compound	space group	method	result
orthorhombic Cs3HgBr6 (cesium mercury bromide)	Cmc21, No. 36	r2SCAN+rVV10	EFG Vzz (Hg) -29.2 ×10²¹ V/m²; asymmetry parameter η of the Hg EFG tensor 0.76; magnitude of the Hg quadrupole coupling constant 273 MHz; frequency of the uppermost Hg NQR line 149 MHz
orthorhombic Pt4B (platinum boride)	Ccce, No. 68	r²SCAN	EFG Vzz (Pt) -9.73 ×10²¹ V/m²; asymmetry parameter η of the Pt EFG tensor 0.81
LaAuIn2	I4/mmm	r²SCAN	EFG Vzz (Au) -2.88 ×10²¹ V/m²; asymmetry parameter η of the Au EFG tensor 0.00
monoclinic intermetallic Ca8Pt2Sn	C2/m, No. 12	r²SCAN	EFG Vzz (Pt) 7.10 ×10²¹ V/m²; asymmetry parameter η of the Pt EFG tensor 0.68
orthorhombic Os2GdCP	Cmcm, No. 63	r²SCAN	EFG Vzz (Os) -7.93 ×10²¹ V/m²; asymmetry parameter η of the Os EFG tensor 0.38
orthorhombic K2AuTaS4 (potassium gold tantalum sulfide)	Fddd, No. 70	r2SCAN+rVV10	EFG Vzz (Au) -14.3 ×10²¹ V/m²; asymmetry parameter η of the Au EFG tensor 0.12
tetragonal Pt2NiGe (platinum nickel germanide)	I4/mcm, No. 140	r²SCAN	EFG Vzz (Pt) -19.8 ×10²¹ V/m²; asymmetry parameter η of the Pt EFG tensor 0.24
tetragonal intermetallic WIrZn	P4/nmm, No. 129	r²SCAN	EFG Vzz (Ir) 7.50 ×10²¹ V/m²; asymmetry parameter η of the Ir EFG tensor 0.00; magnitude of the Ir quadrupole coupling constant 148 MHz; frequency of the uppermost Ir NQR line 74.0 MHz
rhombohedral K4HgF6 (potassium mercury fluoride)	R-3c, No. 167	r²SCAN	EFG Vzz (Hg) -0.72 ×10²¹ V/m²; asymmetry parameter η of the Hg EFG tensor 0.00; magnitude of the Hg quadrupole coupling constant 6.78 MHz; frequency of the uppermost Hg NQR line 3.39 MHz
orthorhombic HgAg2GeSe2S2	Fmm2, No. 42	r2SCAN+rVV10	EFG Vzz (Ge) 1.19 ×10²¹ V/m²; magnitude of the Ge quadrupole coupling constant 5.62 MHz; frequency of the uppermost Ge NQR line 0.926 MHz
PtZn2	Immm	r²SCAN	EFG Vzz (Pt) 12.6 ×10²¹ V/m²; asymmetry parameter η of the Pt EFG tensor 0.93
monoclinic ordered PtIn0.5Ga0.5	P21/m, No. 11	r²SCAN	EFG Vzz (Pt) -34.2 ×10²¹ V/m²; asymmetry parameter η of the Pt EFG tensor 0.18
hexagonal intermetallic YbHg2	P6/mmm, No. 191	r²SCAN	EFG Vzz (Hg) 38.9 ×10²¹ V/m²; asymmetry parameter η of the Hg EFG tensor 0.00; magnitude of the Hg quadrupole coupling constant 364 MHz; frequency of the uppermost Hg NQR line 182 MHz
tetragonal intermetallic CaScAu2	P4/mmm, No. 123	r²SCAN	EFG Vzz (Au) -17.2 ×10²¹ V/m²; asymmetry parameter η of the Au EFG tensor 0.87; magnitude of the Au quadrupole coupling constant 227 MHz; frequency of the uppermost Au NQR line 127 MHz
hexagonal intermetallic Hf3PtAu2Zn3	P-62m, No. 189	r²SCAN	EFG Vzz (Au) 25.1 ×10²¹ V/m²; asymmetry parameter η of the Au EFG tensor 0.00; magnitude of the Au quadrupole coupling constant 332 MHz; frequency of the uppermost Au NQR line 166 MHz
trigonal RbHgUCl6 (rubidium mercury uranium chloride)	P-31c, No. 163	r2SCAN+rVV10	EFG Vzz (Hg) 2.86 ×10²¹ V/m²; asymmetry parameter η of the Hg EFG tensor 0.01
orthorhombic intermetallic SrAuIn	Pnma, No. 62	r²SCAN	EFG Vzz (Au) 23.6 ×10²¹ V/m²; asymmetry parameter η of the Au EFG tensor 0.04
BaLaAuTe3	Pnma	r2SCAN+rVV10	EFG Vzz (Au) -6.21 ×10²¹ V/m²; asymmetry parameter η of the Au EFG tensor 0.51; magnitude of the Au quadrupole coupling constant 82.1 MHz; frequency of the uppermost Au NQR line 42.8 MHz
triclinic Bi2NiOsO8 (bismuth nickel osmium oxide)	P-1, No. 2	r2SCAN+U	EFG Vzz (Os) 16.7 ×10²¹ V/m²; asymmetry parameter η of the Os EFG tensor 0.44; magnitude of the Os quadrupole coupling constant 347 MHz; frequency of the uppermost Os NQR line 179 MHz
hexagonal Cs3NaOs2O9 (cesium sodium osmium oxide)	P63/mmc, No. 194	r²SCAN	EFG Vzz (Os) 16.2 ×10²¹ V/m²; asymmetry parameter η of the Os EFG tensor 0.06
monoclinic intermetallic Co3Ni4Ir	C2/m, No. 12	r²SCAN	EFG Vzz (Ir) -7.71 ×10²¹ V/m²; asymmetry parameter η of the Ir EFG tensor 1; magnitude of the Ir quadrupole coupling constant 152 MHz; frequency of the uppermost Ir NQR line 87.7 MHz
Ti5Pt2C3	R-3m	r²SCAN	EFG Vzz (Pt) 7.97 ×10²¹ V/m²; asymmetry parameter η of the Pt EFG tensor 0.00
tetragonal intermetallic MoRh4Pt4	I4/mmm, No. 139	r²SCAN	EFG Vzz (Pt) -3.28 ×10²¹ V/m²; asymmetry parameter η of the Pt EFG tensor 0.49
orthorhombic intermetallic Y6AuZn5	Cmmm, No. 65	r²SCAN	EFG Vzz (Au) 3.22 ×10²¹ V/m²; asymmetry parameter η of the Au EFG tensor 0.37; magnitude of the Au quadrupole coupling constant 42.6 MHz; frequency of the uppermost Au NQR line 21.8 MHz
orthorhombic AgCuIrO4 (silver copper iridium oxide)	Imma, No. 74	r2SCAN+U	EFG Vzz (Ir) 16.0 ×10²¹ V/m²; asymmetry parameter η of the Ir EFG tensor 0.70; magnitude of the Ir quadrupole coupling constant 316 MHz; frequency of the uppermost Ir NQR line 170 MHz
orthorhombic intermetallic TaMnIrPt	Pmmm, No. 47	r²SCAN	EFG Vzz (Pt) 4.88 ×10²¹ V/m²; asymmetry parameter η of the Pt EFG tensor 0.90
TiPd2Au2	C2/m	r²SCAN	EFG Vzz (Au) -6.77 ×10²¹ V/m²; asymmetry parameter η of the Au EFG tensor 0.26; magnitude of the Au quadrupole coupling constant 89.5 MHz; frequency of the uppermost Au NQR line 45.3 MHz
CaHgSi	Cmcm	r²SCAN	EFG Vzz (Hg) -11.8 ×10²¹ V/m²; asymmetry parameter η of the Hg EFG tensor 0.81
hexagonal intermetallic Ba2Au3Ga6	P-62m, No. 189	r²SCAN	EFG Vzz (Au) -3.62 ×10²¹ V/m²; asymmetry parameter η of the Au EFG tensor 0.62
tetragonal intermetallic SrPtIn5	P4/mmm, No. 123	r²SCAN	EFG Vzz (Pt) 0.87 ×10²¹ V/m²; asymmetry parameter η of the Pt EFG tensor 0.00
rhombohedral intermetallic Y2Rh3Ir	R-3m, No. 166	r²SCAN	EFG Vzz (Ir) -16.9 ×10²¹ V/m²; asymmetry parameter η of the Ir EFG tensor 0.00
cubic AmK2TeO6	Fm-3m, No. 225	r²SCAN	EFG Vzz (O) 12.4 ×10²¹ V/m²; asymmetry parameter η of the O EFG tensor 0.03; magnitude of the O quadrupole coupling constant 7.67 MHz; frequency of the uppermost O NQR line 2.30 MHz